{"compound": "GaP", "space_group": "R-3m", "system": "arsenic at the phosphorus position, under +0.75% of biaxial strain in the (0001) plane, 1 in 14", "method": "SCAN", "remark": "doubtful: it includes the strain energy of another functional's geometry", "substitution energy [eV]": 0.22}
{"compound": "Mg3Zn2Cd3S8", "space_group": "Pm", "method": "LDA", "m_h* (harmonic average over directions) [m0]": 0.478, "mixing energy relative to Mg3Zn5S8 and Mg3Cd5S8 in the Pm structure [meV/atom]": 6.083}